Q: What does GFN1-xTB (tight binding) give for rhombohedral V4TiC5 (space group R-3m, no. 166) (+2% biaxial strain in the (0001) plane)?
A: The volume is 9.0 Å3/atom.